Within r2SCAN meta-GGA, a Ga atom (bonded to 4 O at 1.81 to 1.91 Å) in a-InGaZnO (In:Ga:Zn = 1:1:4) (pristine structure from quench run 2) (remark: such values missed their lab check; a learned potential made the glass) is found to have a ⁷¹Ga quadrupolar coupling constant C_Q of 12.1 MHz and an electric-field-gradient (EFG) asymmetry η of 0.36.
Within rev-vdW-DF2, Ru(tmm) adsorbed on Ru/Si-terminated CsCl-type RuSi(110) (tmm: trimethylenemethane) is found to have a sum of net atomic Bader charges over the adsorbate of -0.50 e, a work function shift on adsorption at 1 adsorbate per 0.97 nm² of -0.63 eV and an upper end of the adsorbate's harmonic vibrational spectrum of 3089 cm^-1.
Within RPBE//rev-vdW-DF2, the reaction AlCpCl* → AlCl* + (Cp)* on Al/Co-terminated CoAl(110) (remark: this method puts whole depositions too far uphill) is found to have a reaction energy for separately adsorbed reactants and products of 0.10 eV.
Within DD-r²SCAN + one-dimensional multiphonon theory with HSE06 coupling, Sr on Hf's site next to interstitial H in monoclinic HfO2 (P21/c) (net spin 1 μB at charge -2 and 0 μB at charge -3) (remark: one charge is never the lowest (negative U); the pair isn't bound at some charges; one vibration describes it poorly; the host also self-traps holes; from an extrapolated curve; other routes probably dominate; near or past the s-wave limit, so it only shows fast capture; depends on where the coupling is taken; such values missed their lab check badly, and real capture can be far faster) is found to have a direct MPE hole capture cross section at 300 K (initial charge -3) of 6.2e-19 cm².
Within transition-state theory on optB88-vdW//r²SCAN+rVV10, the reaction Hf(NMe2)4 → HfC8H24N4(H2)* (in which the surface's O-H bond parts, with what it took from the surface in brackets; Hf(NMe2)4 = tetrakis(dimethylamido)hafnium) on amorphous Ta2O5 with 4.7 OH per nm² (1.27 nm² cell, gas at 10 Pa) (remark: r2SCAN+rVV10 missed its lab check on sticking probabilities; no saddle was found; one patch of a glass that a learned potential made; the product can fall back, so it assumes a further step that takes 1 s; the slab has a lower form) is found to have a log10 of net reaction events per site per second at 150 °C, disregarding competing reactions of 4.1, a log10 of net reaction events per site per second at 250 °C, disregarding competing reactions of 4.1, a log10 of net reaction events per site per second at 350 °C, disregarding competing reactions of 3.7 and a log10 of net reaction events per site per second at 450 °C, disregarding competing reactions of 0.7.
the dissociation of aqueous [Cu(C5H7O2)(H2O)] into H⁺ and [Cu(C5H7O2)(OH)]⁻ (ligand, in any protonation state: acetylacetonate) was studied in PBE0-D3(BJ)/SMD//B3LYP-D4 with no outer waters and a literature proton hydration energy (remark: the same calculation in ωB97M-V/SMD missed its lab check; the method's mean absolute error on like measurements is 4.1 log units), where its acid dissociation exponent at 25 °C equals 13.6.
Within rev-vdW-DF2, CH2NH adsorbed on the (010) surface of NiSi with mixed Ni/Si termination (lattice parameters b < a < c) is found to have a zero-point energy change on adsorption (ΔZPE) of 0.09 eV, a sum of net atomic Bader charges over the adsorbate of -1.27 e, a work function shift on adsorption at 1 adsorbate per 1.16 nm² of -0.50 eV and an upper end of the adsorbate's harmonic vibrational spectrum of 3367 cm^-1.
Within r²SCAN+rVV10 with HSE06 band edges, interstitial Mn in 2H-WSe2 (P63/mmc) (remark: a lower state may be missing; a charge may not be stable) is found to have a zero-phonon energy for hole capture at a centre of charge +1 of 1.00 eV, a Franck-Condon shift dFC for capture of a hole by a center of charge +1 of 0.03 eV and a luminescence band width at 300 K for capture of a hole by the defect with charge +1 of 0.09 eV.
An O atom (bonded to 1 In, 1 Ga and 1 Zn; 2.70 Å from the defect) at interstitial H (charge -1; as H on metal; nearest metals Zn at 1.6 Å, In at 1.9 Å, Zn at 2.6 Å, Ga at 3.0 Å and In at 3.3 Å) in InGaZnO4 (amorphous) was studied in HSE06 on r²SCAN geometries (remark: such values missed their lab check; a learned potential made the glass; usually not the lowest form at this charge), where its oxygen-17 quadrupolar coupling C_Q equals 4.18 MHz.
the gas-phase ion-pair formation e⁻ + GaCl3(OMe2) → GaCl2(OMe2)⁺ + Cl⁻ + e⁻ was studied in B2GP-PLYP-D3(BJ)//ωB97X-D3(BJ) (remark: not checked against measurements), where its reaction threshold energy from thermochemistry at 0 K equals 7.43 eV.
non-crystalline Sn-Zn oxide with Sn and Zn in a 2:1 molar ratio was studied in HSE06 hybrid DFT (remark: a learned potential made the glass; not checked against measurements), where its Sn contribution to the CBM equals 35 %, its Zn contribution to the CBM equals 11 % and its O contribution to the CBM equals 54 %.
the gas-phase reaction SiH3(NEt2) → SiH4 + EtN=CHMe was studied in r²SCAN-D4//PBE0-D3(BJ) (remark: not checked against measurements), where its one-step enthalpic barrier at 298 K equals 274.2 kJ/mol.
gaseous Ga(CF3)2⁺ (singlet, cation of: bis(trifluoromethyl)gallium) was studied in ωB97X-D3(BJ), where its zero-point vibrational energy equals 0.757 eV.
Within r²SCAN+rVV10, Hf0.5Zr0.5O2 (polar orthorhombic Pca2₁) doped with Sc on 18.8% of the cation sublattice and charge-balanced by vacancies on 4.69% of O sites (fully relaxed, single Hf13Zr13Sc6O61 SQS) (remark: the polar phase is strongly distorted; a more distorted form of the stress-free polar phase is lower) is found to have a mean Born effective charge on Sc atoms of 3.94 e, a mean Born effective charge on Hf atoms of 5.15 e, a mean Born effective charge on Zr atoms of 5.27 e and a mean Born effective charge on O atoms of -2.61 e.
Within r2SCAN meta-GGA, the coherent twin boundary on (111) in titanium aluminide (TiAl) (#123) (remark: not checked against measurements; a lower, probably false magnetic state was set aside) is found to have a fault energy per unit area of 89.4 mJ/m².
A Ti atom (bonded to 1 H at 1.74 Å and 5 N at 2.14 to 2.20 Å; bonded to the added H; 2.3 Å into the electrode from the electrode's outer plane that the polarization points towards) at interstitial H (2.6 Å into the electrode from the electrode's outer plane that the polarization points towards) in a stack of orthorhombic Hf0.5Zr0.5O2 thin film between (111)-oriented TiN electrodes, with 5.6 additional oxygen atoms per square nanometer was studied in PBEsol ΔSCF on r²SCAN geometries (remark: atoms' shifts narrowly missed their lab check; one small model of the interface; the oxide has a head-to-head domain wall), where its Ti 2p chemical shift relative to the same atom in the absence of the defect equals -0.05 eV, its Ti 2p chemical shift due to initial-state effects, relative to the same atom in the defect-free system equals -0.08 eV and its Ti 2p chemical shift due to final-state effects, relative to the same atom in the defect-free system equals 0.03 eV.
polar orthorhombic (Pca21) HfO2 with Si on 6.25% of the cation sites ((111) film at +1% biaxial strain, one quasi-random Hf30Si2O64 cell) was studied in r²SCAN+rVV10, where its volume/cation equals 33.29 Å3, its avg. polar displacement of anions vs. ideal fluorite lattice sites equals 0.206 Å and its in-plane film stress, averaged over the two in-plane directions (tensile > 0) equals 2.4 GPa.
the dissociation step *CNH → *NH + *C on the Si-terminated (10-12) facet of TaSi2 was studied in harmonic transition-state theory on r²SCAN+rVV10//rev-vdW-DF2 (remark: the same calculation in rev-vdW-DF2 missed its lab check on barriers; the barrier may be far too high, as the path may not begin at the reactant's lowest pose), where its log₁₀ of the forward rate constant kf (s⁻¹) at 200 °C equals 0.9, its log₁₀ of the forward rate constant kf (s⁻¹) at 300 °C equals 3.1 and its log₁₀ of the forward rate constant kf (s⁻¹) at 400 °C equals 4.7.
One NO molecule in hydrogenated amorphous silicon (a-Si:H) containing 10% hydrogen (H12Si108 supercell) (lowest-energy interstitial site of one cell, centre 2.22 Å from the nearest pristine host atom, shortest contact with the host N···H 2.40 Å, static configuration) was studied in r²SCAN+rVV10 (remark: a learned potential made the glass; the search can miss sites where the gas takes an electron or reacts; for the intact gas, which may also react with the glass), where its net AIM charge on the molecule equals -0.14 e, its molecular spin moment ratio μ_mol/μ_free equals 0.92, its molecular bond length equals 1.172 Å, its largest single-atom displacement of the glass network equals 0.25 Å and its glass strain energy equals 0.06 eV.
Within rev-vdW-DF2, the reaction SiFN(CH3)2(a) → SiN(CH3)2(a) + F(a) on δ-Ni2Si(100), Ni termination, b < a < c axis convention (remark: this method missed its lab check) is found to have an activation barrier relative to the adsorbed reactant of 1.26 eV.
Within ωB97M-V//ωB97X-D3(BJ), the pre-abstraction complex for Al(CH3)3 + H → Al(CH2)(CH3)2 + H2 (gas phase) (spin doublet) (remark: not checked against measurements) is found to have an enthalpy change from the free reactants at 298 K of -30.9 kJ/mol.
substitutional Ge at the Nb site 4.1 Å below the Si-terminated NbSi2(10-12) surface was studied in RPBE on rescaled rev-vdW-DF2 geometries (remark: the same calculation in rev-vdW-DF2 missed its lab check on pure metals), where its formation energy of substitutional Ge on the Nb site (referenced to the elemental solids) equals 4.31 eV.
gaseous IrF2Cl2⁻ (triplet, anion of: dichlorodifluoroiridium) was studied in ωB97X-D3(BJ), where its q_Hirshfeld(Ir) equals 0.23 e, its Hirshfeld partial charge on each fluorine atom equals -0.26 e, its Hirshfeld partial charge on each chlorine atom equals -0.36 e, its Hirshfeld spin density on Ir equals 1.56, its Hirshfeld spin population per F atom equals 0.17 and its Hirshfeld spin population per Cl atom equals 0.05.
Within r²SCAN+rVV10, the etch step *Al + *OH + HBr(g) → *Al-Br + H2O(g) (HBr turning OH into H2O; once the site has reacted with 1 HBr) on adsorbate-free (0001) surface of alpha-phase Al2O3 (1.37 nm² surface cell) (remark: charges from the smooth valence density) is found to have a net Bader charge on the O atom involved in the reaction at the transition state of -1.50 e, a net Bader charge on the Br atom involved in the reaction at the transition state of -0.36 e and a net Bader charge on the H atom involved in the reaction at the transition state of 0.33 e.